With r²SCAN+rVV10//rev-vdW-DF2, we obtain for PH2* dissociation to PH* + H* on the RhAl(110) surface exposing both Al and Rh (remark: not checked against measurements) a reaction energy (each species adsorbed separately) of 0.07 eV.
With r²SCAN+rVV10//rev-vdW-DF2, we obtain for the reaction CH* + O* → OH* + C* on Mo(111) (remark: not checked against measurements) a reaction energy (each species adsorbed separately) of 0.60 eV.
Calculations on the reaction O-H* + Ru(C6H6)(chd) → O-Ru(chd)(C6H6·H)* (Ru(C6H6)(chd) = (benzene)(1,3-cyclohexadiene)ruthenium) on OH-terminated a-MoO3 (4.1 OH/nm²) as a model for molybdenum native oxide (cell footprint 1.46 nm²) with rev-vdW-DF2//r²SCAN+rVV10 (remark: not checked against measurements; one patch of a glass that a learned potential made) yield a reaction energy (from the separated reactants to the adsorbed products) of -1.05 eV.
With r²SCAN+rVV10, we obtain for the reaction SbH3(g) → SbH2* + H* (dissociative adsorption) at facing atoms of two dimer rows (bare Si and bare Si) on clean Si(001)-2×1 (2.36 nm² cell) (remark: not checked against measurements; a state with two lone dangling bonds may have a lower, spin-polarized form) a reaction energy (from the separated reactants to the product) of -2.49 eV.
Calculations on the reaction CH2OH* → HCHO* + H* on Al-terminated Al3Ti(110) with RPBE//rev-vdW-DF2 (remark: not checked against measurements) yield a reaction energy (each species adsorbed separately) of 0.00 eV.
With r²SCAN+rVV10, we obtain for the reaction [C6H4N3]* + MoCl5 → Cl* + [C6H4N3]MoCl4 at a full inhibitor layer of benzotriazole (bound by benzotriazole + OH* → C6H4N3* + H2O; 3.6 per nm²), less one molecule per cell, on amorphous Al2O3 film surface with an areal OH density of 7.2/nm² (cell footprint 1.11 nm²) (remark: not checked against measurements; one patch of a glass that a learned potential made; the slab has a lower form) a reaction energy (from the separated reactants to the separated products) of 0.47 eV.
Calculations on the reaction O-H* + Ru(EtCp)(NC4H4) → O-Ru(NC4H4)* + EtCpH (Ru(EtCp)(NC4H4) = (ethylcyclopentadienyl)(pyrrolyl)ruthenium) on methylated amorphous SiO2 (a model of SiOCH), with 2.8 Si-CH3 and 1.4 OH per nm² (1.45 nm² cell) with ωB97M-V//r²SCAN+rVV10 (remark: not checked against measurements; one patch of a glass that a learned potential made; the slab may have a lower form) yield a reaction energy (from the separated reactants to the adsorbed products) of 0.57 eV, a reaction energy (from the separated reactants to the separated products) of 2.33 eV and a desorption energy of the gaseous product of 1.76 eV.
Calculations on the reaction Mo(N(CH3)2)2* → Mo(N(CH3)2)* + N(CH3)2* on Si-terminated Mo3Si(110) with r²SCAN+rVV10//rev-vdW-DF2 (remark: this method puts whole depositions too far uphill) yield a reaction energy (each species adsorbed separately) of 0.38 eV.
With r²SCAN+rVV10, we obtain for the reaction SiH2Cl2 → SiH2Cl* + Cl* (dissociative adsorption) on bare Rh(111) (0.99 nm² cell) (remark: not checked against measurements; other bonds change too; r2SCAN+rVV10's magnetism here may be an artefact) a reaction energy (from the separated reactants to the product) of -3.16 eV.
With r²SCAN+rVV10//rev-vdW-DF2, we obtain for scission of surface-bound Ir(PF3)2 into surface-bound Ir(PF3) and PF3 on Ir(111) (remark: this method puts whole depositions too far uphill) a reaction energy (each species adsorbed separately) of -0.03 eV.
Calculations on the elementary step Al(CH3CH(CH2)CH3)(acac)_ad → Al(acac)_ad + CH3CH(CH2)CH3_ad on the Al/Co-terminated (110) face of CoAl (acac: acetylacetonate) with rev-vdW-DF2 (remark: this method puts whole depositions too far uphill; the program warned about an electronic state) yield a reaction energy (each species adsorbed separately) of 0.23 eV.
Calculations on the reaction O-H* + Ru(EtCp)(NC4H4) → O-Ru(NC4H4)* + EtCpH (Ru(EtCp)(NC4H4) = (ethylcyclopentadienyl)(pyrrolyl)ruthenium) on amorphous HfO2 film surface with an areal OH density of 6.7/nm² (cell footprint 1.19 nm²) with rev-vdW-DF2//r²SCAN+rVV10 (remark: not checked against measurements; one patch of a glass that a learned potential made) yield a reaction energy (from the separated reactants to the adsorbed products) of -0.22 eV, a reaction energy (from the separated reactants to the separated products) of 0.99 eV and a desorption energy of the gaseous product of 1.21 eV.
Calculations on the fragmentation of surface-bound Mo(NH2)(HF)F into surface-bound Mo(NH2)F and HF on the (001) face of beta-Mo2N terminated by molybdenum and nitrogen with RPBE//rev-vdW-DF2 (remark: this method puts whole depositions too far uphill) yield a reaction energy (each species adsorbed separately) of 0.09 eV.
Calculations on the reaction Ru(CH2CHCHCH2)(PhEt)* + O* → Ru(PhEt)* + CH2CHCHCH2O* on Ru(10-15) (PhEt: ethylbenzene) with rev-vdW-DF2 (remark: this method puts whole depositions too far uphill) yield a reaction energy (each species adsorbed separately) of -0.76 eV.
Calculations on the reaction Ti(N(CH3)2)2N* → Ti(N(CH3)2)2* + N* on N/Ti-terminated TiN(100) with RPBE//rev-vdW-DF2 (remark: this method puts whole depositions too far uphill) yield a reaction energy (each species adsorbed separately) of 2.96 eV.
With rev-vdW-DF2, we obtain for the reaction MoF* → Mo* + F* on Mo/Si-terminated tetragonal MoSi2(110) (remark: this method puts whole depositions too far uphill) a reaction energy (each species adsorbed separately) of 0.80 eV.
With optB88-vdW//rev-vdW-DF2, we obtain for the reaction SiN* → N* + Si* on Ni/Si-terminated NiSi(111) (remark: not checked against measurements) a reaction energy (each species adsorbed separately) of -0.33 eV.
Calculations on the reaction CH3Br* → CH3* + Br* on Si-terminated C49-TiSi2(021) (axes a < c < b) with optB88-vdW//rev-vdW-DF2 (remark: not checked against measurements) yield a reaction energy (each species adsorbed separately) of -2.17 eV.
Calculations on the reaction Ti(CH3)I3* + H* → TiI3* + CH4* on Al-terminated γ-TiAl(110) with rev-vdW-DF2 (remark: this method puts whole depositions too far uphill) yield a reaction energy (each species adsorbed separately) of 0.06 eV.
With HSE06-D3(BJ)//r²SCAN+rVV10, we obtain for the ligand transfer Cl* + H(Me2amd) → Me2amd* + HCl (Me2amd = N,N'-dimethylacetamidinate), which hands Me2amd to a top Mg atom (originally bonded to 5 Cl) on MgCl2 surface with (10-14) orientation (simulation cell with a 1.56 nm² cross-section parallel to the surface) (remark: not checked against measurements; the product has a lower form) a reaction energy (from the separated reactants to the separated products) of 1.00 eV and a desorption energy of the gaseous product of 0.56 eV.
With rev-vdW-DF2, we obtain for the reaction W(N(CH3)2)* + H* → W* + HN(CH3)2* on Si-terminated tetragonal WSi2(112) (remark: this method puts whole depositions too far uphill) a reaction energy (each species adsorbed separately) of 1.08 eV.
With r²SCAN on r²SCAN+rVV10 geometries, we obtain for the reaction Si-H + HF → Si-F + H2 of one molecule with one Si-H bond in amorphous SiN:H containing 20 at.% hydrogen (modeled as Si44N62H26) (one 1.48 Å bond selected for low TS energy, d(Si–H) = 1.48 Å and d(Si–N) = 1.69, 1.72, 1.78 Å at the attacked Si, leaving H bonded to 1 Si) (remark: the same calculation in r2SCAN+rVV10 missed its lab check on reaction energies; the glass is a bond-switching model) a reaction energy (from the free gas and the empty glass, with the by-product removed to the gas, negative if favourable) of -1.52 eV.
With r²SCAN+rVV10, we obtain for the reaction Si-CH3 + NH3 → Si-NH2 + CH4 of one molecule with one Si-CH3 bond in organosilica glass (SiCOH) with Si:CH3 = 3:2 (model composition Si27C18O45H54) (scissile bond of 1.83 Å chosen to give a low-energy transition structure, attacked Si center bearing 3 O and 1 C, departing C bearing 3 H and 1 Si, angled 110°, 110° and 113° from that bond) (remark: this method missed its lab check on reaction energies; the glass is a bond-switching model) a reaction energy (from the free gas and the empty glass, with the by-product removed to the gas, negative if favourable) of -0.72 eV.
With optB88-vdW//r²SCAN+rVV10, we obtain for the reaction N-H* + Hf(MeCp)2Me2 → N-Hf(MeCp)2Me* + CH4 (Hf(MeCp)2Me2 = dimethylbis(methylcyclopentadienyl)hafnium) at a full inhibitor layer of acetylacetone (enol) (bound by Hacac + NH2* → C5H7O2* + NH3; 3.4 per nm²), less one molecule per cell, on a-Si3N4 with an areal density of 4.3 per nm² for NH2 and 4.3 per nm² for NH (cell footprint 1.16 nm²) (remark: not checked against measurements; a spectator ligand has slipped on or left its metal; its edge-sharing tetrahedra may be unusually reactive; one patch of a glass that a learned potential made; the slab has a lower form) a reaction energy (from the separated reactants to the adsorbed products) of 0.73 eV.
Calculations on the elementary step cyclo-CH(SiCl2)CHCHCHCH* → (Cp)* + SiCl2* on the Si termination of PtSi(011) (cell axes b < a < c) with RPBE//rev-vdW-DF2 (remark: not checked against measurements) yield a reaction energy (each species adsorbed separately) of 0.34 eV.
Calculations on the reaction Si-H + CH3OH → Si-OCH3 + H2 of one molecule with one Si-H bond in hydrogenated amorphous silicon carbonitride (SiCN:H) with 39% H (modelled as Si36N22C28H54) (at one 1.49 Å bond picked as typical, with the attacked Si bonded to 2 H and 2 C, and the leaving H to 1 Si) with rev-vdW-DF2 on r²SCAN+rVV10 geometries (remark: the same calculation in r2SCAN+rVV10 missed its lab check on reaction energies; the glass is a bond-switching model) yield a reaction energy (from the free gas and the empty glass, with the by-product removed to the gas, negative if favourable) of -0.93 eV.
Calculations on the reaction Co(CH3CH(CH3)NC(CH2)NCH(CH3)CH3)(iPr-amd)* → Co(iPr-amd)* + CH3CH(CH3)NC(CH2)NCH(CH3)CH3* on Si-terminated CoSi2(111) (iPr-amd: N,N'-diisopropylacetamidinate) with optB88-vdW//rev-vdW-DF2 (remark: this method puts whole depositions too far uphill) yield a reaction energy (each species adsorbed separately) of -1.63 eV.
Calculations on the reaction [C4H10O3P]H* + HfCp(NMe2)3 → [C4H10O3P]Hf(C5H5)(NMe2)2* + HNMe2 (HfCp(NMe2)3 = (cyclopentadienyl)tris(dimethylamido)hafnium) at a full inhibitor layer of butylphosphonic acid (bound by BuPO3H2 → PC4H10O3* + ½ H2; 5.4 per nm²), less one molecule per cell, on clean W(110) surface (cell footprint 1.48 nm²) with rev-vdW-DF2//r²SCAN+rVV10 (remark: not checked against measurements; a product has no bond to the surface, and might desorb; the reference layer relaxed to a lower form; the separated products may be too high) yield a reaction energy (from the separated reactants to the separated products) of 0.57 eV.
Calculations on the reaction CH2NCH2* → CH2N* + CH2* on Hf/N-terminated HfN(100) with optB88-vdW//rev-vdW-DF2 (remark: not checked against measurements; the program warned about an electronic state) yield a reaction energy (each species adsorbed separately) of 0.26 eV.
Calculations on the etch step *GeF2 + HCl(g) → *GeF2-Cl + H (on 1 O) (HCl splitting its H-Cl bond) on fluorinated rutile GeO2(110), with 5.6 terminal F and 5.6 bridging F per nm² (at a site with one Ge that starts bonded to O at 1.84, O at 1.84, O at 1.86, O at 1.86, F at 1.92 and F at 1.92 Å, 1.07 nm² cell) with HSE06-D3(BJ)//r²SCAN+rVV10 (remark: not checked against measurements; other bonds change too; sensitive to the slab's thickness; the product isn't quite the equation's) yield a reaction energy (from the separated reactants to the product) of 1.77 eV.
Calculations on the reaction Al(C2H5)2* + ScBr3* → Al(C2H5)2Br* + ScBr2* on Al/Sc-terminated Al3Sc(111) with rev-vdW-DF2 (remark: this method puts whole depositions too far uphill) yield a reaction energy (each species adsorbed separately) of 0.81 eV.
Calculations on the reaction MoOF4 → MoOF3* + F* on Cu2O(100) with 5.6 bridging OH/nm² (model of native copper oxide) (cell footprint 1.43 nm²) with r²SCAN+rVV10 (remark: not checked against measurements) yield a reaction energy (from the separated reactants to the adsorbed products) of -1.08 eV.